Crystal  Theory  Remark  Distance from Sb to the nearest N atom, charge state q = 0 [angstrom]  Bader net charge on antimony in charge state 0 [e]  Distance from H to the nearest N atom, charge state q = 0 [angstrom]  Bader net charge on hydrogen in charge state 0 [e]  Total spin magnetization for charge state -1 [μB]  Distance from Sb to the nearest N atom, charge state q = -1 [angstrom]
substitutional Sb at the B site with an adjacent H adatom in a freestanding h-BN monolayer  DFT-HSE06  such sites, shapes and spins missed their lab check  2.04  1.15  1.01  0.42  0.0  2.12